With PBE+D3(BJ), we obtain for a 2D form of BiSb3Se2Te4 [Cm, No. 8] (2 monolayers) an average distance from each atom to its closest neighbor of 2.985 Å, a thickness t measured between outermost atomic centres of 17.02 Å and an average interlayer spacing of 9.888 Å.
With DFT (PBEsol), we obtain for the (100) surface of Zn2SeS [Pmn21] (5.8 Å film) an average distance from each atom to its closest neighbor of 2.300 Å, a vertical distance between the film's topmost and bottommost nuclei of 4.288 Å and a min. internuclear distance of 2.239 Å.
Calculations on the (0001) surface plane of covellite CuS (5.4 Å thick film) with DFT (PBEsol) yield an average distance from each atom to its closest neighbor of 2.180 Å, a vertical distance between the film's topmost and bottommost nuclei of 2.945 Å and a min. internuclear distance of 2.180 Å.
With DFT (PBE), we obtain for the (010) surface plane of GaAl5P2As4 [Cm, No. 8] (12.0 Å thick film) an average distance from each atom to its closest neighbor of 2.405 Å, a vertical distance between the film's topmost and bottommost nuclei of 10.68 Å and a min. internuclear distance of 2.342 Å.
Calculations on the (0001) surface plane of 4H-Cu [P6_3/mmc, No. 194] (18.7 Å thick film) with DFT (PBEsol) yield an average distance from each atom to its closest neighbor of 2.514 Å, a vertical distance between the film's topmost and bottommost nuclei of 16.45 Å and a min. internuclear distance of 2.509 Å.
Calculations on the (10-10) surface plane of InN (15.5 Å thick film) with DFT (PBE) yield an average distance from each atom to its closest neighbor of 2.145 Å, a vertical distance between the film's topmost and bottommost nuclei of 13.47 Å and a min. internuclear distance of 2.062 Å.
With DFT (PBEsol), we obtain for the (100) surface plane of GeSc2Te4 [I-4m2, No. 119] (8.7 Å thick film) an average distance from each atom to its closest neighbor of 2.787 Å, a vertical distance between the film's topmost and bottommost nuclei of 6.708 Å and a min. internuclear distance of 2.705 Å.
With DFT (PBE), we obtain for the (010) surface of Li2PdO2 [Immm] (3.8 Å film) an average distance from each atom to its closest neighbor of 1.936 Å, a vertical distance between the film's topmost and bottommost nuclei of 1.861 Å and a min. internuclear distance of 1.906 Å.
With DFT (PBE), we obtain for the (11-20) surface plane of GaAl3Sb4 [R3m, No. 160] (11.0 Å thick film) an average distance from each atom to its closest neighbor of 2.682 Å, a vertical distance between the film's topmost and bottommost nuclei of 9.346 Å and a min. internuclear distance of 2.659 Å.
With PBE+D3(BJ), we obtain for a 2D form of Bi2Te2Se [R-3m, No. 166] (2 monolayers) an average distance from each atom to its closest neighbor of 3.052 Å, a thickness t measured between outermost atomic centres of 17.18 Å and an average interlayer spacing of 9.934 Å.
Calculations on the (10-10) surface plane of Sn3SSe2 [P-3m1, No. 164] (14.4 Å thick film) with DFT (PBEsol) yield an average distance from each atom to its closest neighbor of 2.759 Å, a vertical distance between the film's topmost and bottommost nuclei of 13.36 Å and a min. internuclear distance of 2.665 Å.
With DFT (PBE), we obtain for a (100) film of InBi (about 10 Å thick, with P for the outermost Bi) an average distance from each atom to its closest neighbor of 2.757 Å, a thickness t measured between outermost atomic centres of 7.008 Å and a distance from a substituent to the closest unsubstituted atom of the slab of 2.627 Å.